DFT results

Crystal & Symmetry & Case & Theory & Energy difference ΔE with respect to the unstrained lattice [meV/atom] & Average of the two in-plane principal stresses (tension taken as positive) [GPa] \\
\hline
Pt$_2$Ni$_2$GeSi$_3$ & No. 6 & (100) biaxial strain, ε = -0.8% & PET-OMat-S (machine-learned potential) & 0.882 & -1.289 \\